We ran HSE06 on r2SCAN geometries on an O atom (bonded to 3 Ga; 3.00 Å from the defect) at an O vacancy holding one H (charge +1; as H on metal; the missing O was bonded to 2 In, 1 Ga and 1 Zn; nearest metals In at 2.1 Å, Zn at 2.2 Å, Ga at 2.2 Å, In at 2.8 Å and Ga at 3.3 Å) in amorphous phase of InGaZnO4 (3 K/ps quench) (remark: such values missed their lab check; a learned potential made the glass; includes a lasting rearrangement of the glass) and found that its ¹⁷O NMR quadrupolar coupling parameter C_Q is 3.62 MHz.